First-principles data

According to LAK on r²SCAN geometries, an O atom (bonded to 1 In, 1 Ga and 1 Zn; 2.85 Å from the defect) at interstitial H (charge +1; as a hydroxyl; nearest metals Zn at 2.6 Å, In at 2.6 Å, In at 2.7 Å, Zn at 2.9 Å and Zn at 3.1 Å) in low-density a-InGaZnO₄ (ρ = 5.24 g/cm³) (remark: such values missed their lab check; a learned potential made the glass) has a nuclear quadrupole coupling constant C_Q of ¹⁷O of 4.54 MHz.